First-principles data

crystal	case	functional	remark	shortest bond from adsorbate O to surface W [Å]
EtOH adsorbed on bare tetragonal W2N(001), of the β-Mo2N type	non-dissociative adsorption, θ = 0.68 nm⁻²	vdW-DF2	the surface is metastable, as it has a lower form	2.27